At the WC level, Te substituting for Cl in H4CoO2Cl2 (C2/m) (12.5% Te) shows a net μ_spin per cell of 11 μ_B and a largest local magnetic moment (spin contribution) of 2.469 μ_B.
At the hybrid DFT (HSE06) level, a (110)-oriented film of CaTe (about 9 Å thick, with zinc in place of the outermost calcium) (remark: doubtful: the step to a band edge, which was taken from another method's bands, may not hold here) shows an EA of 5.23 eV.
According to DFT (r2SCAN), YSc4GaN6 (C2) has a mean atomic volume of 11.7 A^3/atom.
At the DFT (PBE) level, a tantalum atom occupying a molybdenum lattice site (site 3 of 3) in W₂Mo₅ (C2/m) (1-in-20 replacement) shows a unit-cell edge length a of 9.500 Å, a b-axis lattice constant of 4.494 Å, a c lattice constant of 5.260 Å, an avg. dopant–NN distance (8 neighbors) of 2.767 Å and a ΔV_atom/V_atom of 0.444 %.
According to DFT (PBEsol), a (0001)-oriented film of Fe (about 10 Å thick, with ruthenium in place of the outermost iron) has a mean NN distance of 2.407 Å, a thickness t measured between outermost atomic centres of 8.004 Å and a substituent–host nearest-neighbor distance in the film of 2.496 Å.
According to DFT (PBE), a neutral F vacancy in YLuSe2F2 (R-3m) (24-atom cell, from the pure elements) has a formation enthalpy of 5.37 eV.
At the DFT (PBEsol) level, a neutral vacancy on the zinc sublattice in ordered Mg₀.₆Zn₀.₄O (R-3m) (supercell size: 40 atoms) shows a net μ_spin per cell of 1.98 μ_B and a largest local magnetic moment (spin contribution) of 0.251 μ_B.
According to DFT (r2SCAN), an indium atom occupying a tin lattice site (site 1 of 3) in ordered Sn₀.₃₇₅Ge₀.₆₂₅ (P3m1) (1-in-12 replacement) (remark: doubtful: it includes the strain energy of another functional's geometry) has a substitution energy E_sub of 0.19 eV.